Simulation summary

[PBEsol] tetragonal ScPt2Si2 (space group P4/nmm, tetragonal), Sb_Si (4-fold site), on 1 of 16 sublattice sites: D(E) averaged from about 0.4 eV below to about 0.4 eV above E_F = 0.412 states/eV per atom
[r²SCAN+rVV10] A15 Mo3Al (space group Pm-3n, cubic), Cr_Al, on 1 of 8 sublattice sites: substitution energy E_sub = 1.99 eV
[r²SCAN] trigonal Ta2NbC3(10-10) surface (space group P-3m1, trigonal), 8.2 Å slab: D(E) averaged from about 0.2 eV below to about 0.2 eV above E_F = 0.306 states/eV per atom
[HSE06] hexagonal Ti4InBiN2 (space group P-6m2, hexagonal): D(E) averaged from about 0.2 eV below to about 0.2 eV above E_F = 0.457 states/eV per atom